[r²SCAN] LaAlO3 (P-1, triclinic): formation energy from the elements = -3.52 eV atom⁻¹; vs expt.: LaAlO3 (perovskite, R-3c): formation enthalpy = -1801.6 kJ/mol (298 K)
[HSE06] Ag4(SeO3)Se (P213, cubic): theoretical direct band gap = 1.31 eV, ρ_calc = 6.40 g/cc, energy above the lowest-energy combination of other phases = 12 meV/atom
[r2SCAN+D4] P4S10 (Cc, monoclinic): formation energy from the elements = -0.18 eV atom⁻¹; vs expt.: P4S10 (P-1): formation enthalpy = -309 kJ/mol (298 K)
[r2SCAN+rVV10] Cs5KAsI3 (P21/c, monoclinic): magnetic moment = 0.00 μB/atom